r2SCAN-D4//ωB97X-D3(BJ) gives the gas-phase adduct of InF3 with CH3SH preceding protonolysis to In(CH3S)F2 and HF (singlet state) (remark: not checked against measurements) an enthalpy at 298 K relative to the separated reactants of -109.3 kJ/mol.
PW6B95-D3(BJ)//ωB97X-D3(BJ) gives the gas-phase adduct of HfF4 with CH3SH preceding protonolysis to Hf(CH3S)F3 and HF (singlet state) (remark: not checked against measurements) an enthalpy at 298 K relative to the separated reactants of -57.6 kJ/mol.
ωB97M-V//ωB97X-D3(BJ) gives the initial complex formed between CoCl2 and CH3CH2I in the gas phase before the oxidative-addition step that yields Co(C2H5)Cl2I (S = 3/2) (remark: not checked against measurements) an enthalpy at 298 K relative to the separated reactants of -62.4 kJ/mol.
ωB97M-V//ωB97X-D3(BJ) predicts that the product complex of the gas-phase protolysis TaCp(CO)4 + CH3OH → Ta(CH3O)(CO)4 + CpH (singlet state) (remark: not checked against measurements) has an enthalpy at 298 K relative to the separated reactants of 89.7 kJ/mol.
PBE0-D3(BJ)//ωB97X-D3(BJ) predicts that the product complex of the gas-phase ligand exchange InH(CH3)2 + AlH3 → InH2(CH3) + AlH2(CH3) (singlet) (remark: not checked against measurements) has an enthalpy at 298 K relative to the separated reactants of -149.9 kJ/mol.
r2SCAN-D4//ωB97X-D3(BJ) predicts that the product complex of the gas-phase protolysis Hf(CH3O)4 + HI → Hf(CH3O)3I + CH3OH (singlet) (remark: not checked against measurements) has an enthalpy at 298 K relative to the separated reactants of -88.4 kJ/mol.
r2SCAN-D4//ωB97X-D3(BJ) gives the product-side complex on the gas-phase ligand-exchange pathway from PtCl2(CO)2 + Al(C2H5)3 to Pt(C2H5)Cl(CO)2 + Al(C2H5)2Cl (singlet state) (remark: not checked against measurements) an enthalpy at 298 K relative to the separated reactants of -196.0 kJ/mol.
r2SCAN-D4//ωB97X-D3(BJ) gives the product complex of the gas-phase ligand exchange Cu(dmap)2 + AlCl3 → Cu(dmap)Cl + Al(dmap)Cl2 (doublet; dmap: 1-dimethylamino-2-propoxide) (remark: not checked against measurements) an enthalpy at 298 K relative to the separated reactants of -313.6 kJ/mol.
r2SCAN-D4//ωB97X-D3(BJ) gives the pre-reactive complex in the gas-phase reaction of TaCl5 with CH3C(O)OH forming Ta(CH3C(O)O)Cl4 and HCl (singlet state) (remark: not checked against measurements) an enthalpy at 298 K relative to the separated reactants of -99.6 kJ/mol.
PBE0-D3(BJ)//ωB97X-D3(BJ) predicts that the product complex of the gas-phase protolysis TaCp(CO)4 + HCOOH → Ta(HCOO)(CO)4 + CpH (singlet state) (remark: not checked against measurements) has an enthalpy at 298 K relative to the separated reactants of 96.3 kJ/mol.
PW6B95-D3(BJ)//ωB97X-D3(BJ) predicts that the gas-phase adduct of AlH(CH3)(NH2) with NH3 preceding protonolysis to AlH(NH2)2 and CH4 (singlet state) (remark: not checked against measurements) has an enthalpy at 298 K relative to the separated reactants of -84.5 kJ/mol.
r2SCAN-D4//ωB97X-D3(BJ) predicts that the reactant complex of the gas-phase abstraction Pt(CH3)3Cp + NH2 → Pt(CH2)(CH3)2Cp + NH3 (multiplicity: doublet) (remark: not checked against measurements) has an enthalpy at 298 K relative to the separated reactants of -7.6 kJ/mol.
PW6B95-D3(BJ)//ωB97X-D3(BJ) gives the reactant complex of the gas-phase ligand exchange AlH2(C2H5) + BH3 → AlH3 + BH2CH2CH3 (singlet) (remark: not checked against measurements) an enthalpy at 298 K relative to the separated reactants of -181.3 kJ/mol.
r2SCAN-D4//ωB97X-D3(BJ) gives the reactant complex of the gas-phase ligand exchange NiCl2 + Si(CH3)3(N(CH3)2) → Ni(N(CH3)2)Cl + SiCl(CH3)3 (S = 1) (remark: not checked against measurements) an enthalpy at 298 K relative to the separated reactants of -132.2 kJ/mol.
r2SCAN-D4//ωB97X-D3(BJ) predicts that the reactant complex of the gas-phase ligand exchange MoHCp(CO)3 + Al(CH3)3 → MoH(CH3)(CO)3 + Al(CH3)2Cp (singlet state) (remark: not checked against measurements) has an enthalpy at 298 K relative to the separated reactants of -34.3 kJ/mol.
PBE0-D3(BJ)//ωB97X-D3(BJ) predicts that the reactant-side complex along the gas-phase abstraction path from NiCl2 + GeH3 to NiCl + GeH3Cl (multiplicity: doublet) (remark: not checked against measurements) has an enthalpy at 298 K relative to the separated reactants of -152.3 kJ/mol.
PBE0-D3(BJ)//ωB97X-D3(BJ) predicts that the encounter complex for gas-phase conversion of AlHF2 and BH3 into AlH2F and BH2F by ligand exchange (singlet state) (remark: not checked against measurements) has an enthalpy at 298 K relative to the separated reactants of -163.5 kJ/mol.
PBE0-D3(BJ)//ωB97X-D3(BJ) predicts that the reactant complex of the gas-phase protolysis SiCl3OH + H2O → SiCl2(OH)2 + HCl (singlet) (remark: not checked against measurements) has an enthalpy at 298 K relative to the separated reactants of -31.4 kJ/mol.
r2SCAN-D4//ωB97X-D3(BJ) gives the gas-phase RhF6 + SiCl3 abstraction product complex before separation into RhF5 and SiCl3F (S = 1) (remark: not checked against measurements) an enthalpy at 298 K relative to the separated reactants of -428.3 kJ/mol.
PW6B95-D3(BJ)//ωB97X-D3(BJ) gives the reactant complex of the gas-phase silylation Hf(N(CH3)2)3Cp + SiH4 → Hf(N(CH3)2)2(SiH3)Cp + HN(CH3)2 (singlet) (remark: not checked against measurements) an enthalpy at 298 K relative to the separated reactants of -7.3 kJ/mol.
PW6B95-D3(BJ)//ωB97X-D3(BJ) predicts that the product complex of the gas-phase ligand exchange MoF6 + GeH4 → MoHF5 + GeH3F (singlet) (remark: not checked against measurements) has an enthalpy at 298 K relative to the separated reactants of 22.1 kJ/mol.
PBE0-D3(BJ)//ωB97X-D3(BJ) gives the reactant complex of the gas-phase abstraction Cu(dmap)2 + OH → Cu(CH3N(CH3)CH2C(CH3)O)(dmap) + H2O (singlet; dmap: 1-dimethylamino-2-propoxide) (remark: not checked against measurements) an enthalpy at 298 K relative to the separated reactants of -93.7 kJ/mol.
r2SCAN-D4//ωB97X-D3(BJ) predicts that the reactant complex of the gas-phase abstraction Mo((CH3)3CN)2Cl2 + CH3 → Mo(CH3C(CH2)(CH3)N)((CH3)3CN)Cl2 + CH4 (multiplicity: doublet) (remark: not checked against measurements) has an enthalpy at 298 K relative to the separated reactants of -4.8 kJ/mol.
ωB97M-V//ωB97X-D3(BJ) gives an intermediate of the gas-phase ligand exchange Ir(Me-amd)(CO)2 + Si2H6 → IrH(CO)2 + CH3NC(CH3)N(CH3)SiH2SiH3 (singlet, whose only reacting bonds are the old Ir-N and the new Ir-H; Me-amd: N,N'-dimethylacetamidinate) (remark: not checked against measurements) an enthalpy at 298 K relative to the separated reactants of -73.9 kJ/mol.